Computed values

1. β-Si3N4, sulfur replacing nitrogen, charge -3, on the N site with 3 Si at 1.73 to 1.74 Å, atom: S with 2 Si at 2.20 to 2.27 Å and 4 N at 2.64 to 2.81 Å, part of the defect: r2SCAN ΔSCF (remark: such values missed their lab check, which had only other elements) core-level S 2p binding-energy shift (relative to S on N's site at charge +1) -4.93 eV, initial-state part of the S 2p shift (relative to S on N's site at charge +1) -4.40 eV, final-state (screening) part of the S 2p shift (relative to S on N's site at charge +1) -0.53 eV